First-principles data

formula	space group	theory	result
F6 O2 P1 Sb1	P-1, No. 2	r2SCAN+rVV10	mean Bader charge (Sb) 3.37 e; mean Bader charge (P) 3.96 e; mean Bader charge (O) -1.47 e; mean Bader charge (F) -0.73 e
C₈H₁₃N₂O₅P	Pc, No. 7	r2SCAN+rVV10	mean Bader charge (C) 0.28 e; mean Bader charge (H) 0.20 e; mean Bader charge (P) 3.67 e; mean Bader charge (O) -1.29 e; mean Bader charge (N) -1.06 e
C₇H₅Br₂O₂Re	P2₁/m, No. 11	r2SCAN+rVV10	mean Bader charge (Re) 1.40 e; mean Bader charge (H) 0.15 e; mean Bader charge (C) 0.17 e; mean Bader charge (O) -1.19 e; mean Bader charge (Br) -0.47 e
Sr3Au2Al4	C2/m	r2SCAN meta-GGA	mean Bader charge (Sr) 1.35 e; mean Bader charge (Au) -2.68 e; mean Bader charge (Al) 0.33 e
Hf4 In1 Mn1	C2/c, No. 15	r2SCAN meta-GGA	mean Bader charge (Hf) 0.83 e; mean Bader charge (Mn) -1.80 e; mean Bader charge (In) -1.50 e
Al2 La3 Sn3	Cmcm, No. 63	r2SCAN meta-GGA	mean Bader charge (La) 1.25 e; mean Bader charge (Al) 0.38 e; mean Bader charge (Sn) -1.51 e
Ba2 La1 S5 Sn1	Cmc2₁, No. 36	r2SCAN+rVV10	mean Bader charge (Ba) 1.50 e; mean Bader charge (La) 1.90 e; mean Bader charge (Sn) 1.25 e; mean Bader charge (S) -1.23 e
Rb2 S1 Te1 Tl1	P2₁/m, No. 11	r2SCAN+rVV10	mean Bader charge (Rb) 0.79 e; mean Bader charge (Tl) 0.37 e; mean Bader charge (Te) -0.76 e; mean Bader charge (S) -1.19 e
Pt3Ga2As	Cmcm	r2SCAN meta-GGA	mean Bader charge (Pt) -0.64 e; mean Bader charge (Ga) 0.83 e; mean Bader charge (As) 0.27 e
Rb3Ag2PuCl9	C2/m	r2SCAN+U	mean Bader charge (Rb) 0.89 e; mean Bader charge (Ag) 0.69 e; mean Bader charge (Pu) 2.18 e; mean Bader charge (Cl) -0.69 e
Gd3 N1 O1 S2	C2/m, No. 12	r2SCAN meta-GGA	mean Bader charge (Gd) 1.96 e; mean Bader charge (O) -1.37 e; mean Bader charge (N) -1.74 e; mean Bader charge (S) -1.38 e
Ru-1212 (Ru-1212)	P4/mbm, No. 127	r2SCAN+U	mean Bader charge (Sr) 1.64 e; mean Bader charge (Gd) 2.14 e; mean Bader charge (Cu) 1.12 e; mean Bader charge (Ru) 2.10 e; mean Bader charge (O) -1.22 e
Sr2Rh4Sn3As	P-4m2	r2SCAN meta-GGA	mean Bader charge (Sr) 1.42 e; mean Bader charge (Rh) -0.83 e; mean Bader charge (Sn) 0.28 e; mean Bader charge (As) -0.38 e
Cu1 Li1 O4 Sn1	C2/m, No. 12	r2SCAN meta-GGA	mean Bader charge (Li) 0.91 e; mean Bader charge (Cu) 1.37 e; mean Bader charge (Sn) 2.52 e; mean Bader charge (O) -1.20 e
SrMg2N2	P-3m1	r2SCAN meta-GGA	mean Bader charge (Sr) 1.39 e; mean Bader charge (Mg) 1.64 e; mean Bader charge (N) -2.34 e
Ti2FeCo	Fm-3m	r2SCAN meta-GGA	mean Bader charge (Ti) 1.29 e; mean Bader charge (Fe) -1.27 e; mean Bader charge (Co) -1.30 e
Hf4AuIn	P4/mmm	r2SCAN meta-GGA	mean Bader charge (Au) -1.47 e; mean Bader charge (In) -0.88 e
Pd4 Sb4 Ti3	Pm, No. 6	r2SCAN meta-GGA	mean Bader charge (Ti) 1.36 e; mean Bader charge (Pd) -0.65 e; mean Bader charge (Sb) -0.37 e
Ba1 Cs1 Sb1 Se4	P2₁/m, No. 11	r2SCAN+rVV10	mean Bader charge (Cs) 0.82 e; mean Bader charge (Ba) 1.48 e; mean Bader charge (Sb) 1.17 e; mean Bader charge (Se) -0.87 e
Ge1 La4 Se2 Si1	Imma, No. 74	r2SCAN+rVV10	mean Bader charge (La) 1.60 e; mean Bader charge (Ge) -1.81 e; mean Bader charge (Si) -1.83 e; mean Bader charge (Se) -1.37 e
Ca1 F6 Sn1	R-3, No. 148	r2SCAN meta-GGA	mean Bader charge (Ca) 1.73 e; mean Bader charge (Sn) 2.87 e; mean Bader charge (F) -0.77 e
Be1 I4 Tl2	P2₁, No. 4	r2SCAN+rVV10	mean Bader charge (Tl) 0.63 e; mean Bader charge (Be) 1.62 e; mean Bader charge (I) -0.72 e
Ca3 H10 Rb4	I4/mmm, No. 139	r2SCAN meta-GGA	mean Bader charge (Rb) 0.79 e; mean Bader charge (Ca) 1.50 e; mean Bader charge (H) -0.77 e
Al2 In1 Pt8	C2/m, No. 12	r2SCAN meta-GGA	mean Bader charge (Pt) -0.69 e; mean Bader charge (In) 1.06 e; mean Bader charge (Al) 2.24 e
C₆H₇Cl₂N	P2₁/c, No. 14	r2SCAN+rVV10	mean Bader charge (C) 0.18 e; mean Bader charge (H) 0.19 e; mean Bader charge (N) -1.38 e; mean Bader charge (Cl) -0.52 e
Ag1 C4 O12 Zn3	C2, No. 5	r2SCAN meta-GGA	mean Bader charge (Ag) 1.05 e; mean Bader charge (Zn) 1.48 e; mean Bader charge (C) 2.39 e; mean Bader charge (O) -1.25 e
ordered Ba₀.₇₅Ca₀.₂₅Te	P2/c, No. 13	r2SCAN+rVV10	mean Bader charge (Ba) 1.40 e; mean Bader charge (Ca) 1.51 e; mean Bader charge (Te) -1.43 e
Mn1 O8 Sb1 V2	Cmmm, No. 65	r2SCAN+U	mean Bader charge (Mn) 1.90 e; mean Bader charge (V) 2.25 e; mean Bader charge (Sb) 3.12 e; mean Bader charge (O) -1.19 e
Au4 La1 Y5	P4/mmm, No. 123	r2SCAN meta-GGA	mean Bader charge (La) -0.26 e; mean Bader charge (Y) 1.53 e; mean Bader charge (Au) -1.85 e
Al9 Ni2 Sr1	P6/mmm, No. 191	r2SCAN meta-GGA	mean Bader charge (Sr) 1.33 e; mean Bader charge (Ni) -4.67 e; mean Bader charge (Al) 0.89 e
Cs2 Hf1 Li2 S4	C2/m, No. 12	r2SCAN meta-GGA	mean Bader charge (Cs) 0.79 e; mean Bader charge (Li) 0.87 e; mean Bader charge (Hf) 2.29 e; mean Bader charge (S) -1.40 e
Cu1 In1 Rh1 Sc1	F-43m, No. 216	r2SCAN meta-GGA	mean Bader charge (Sc) 1.57 e; mean Bader charge (Rh) -1.30 e; mean Bader charge (Cu) -0.46 e; mean Bader charge (In) 0.18 e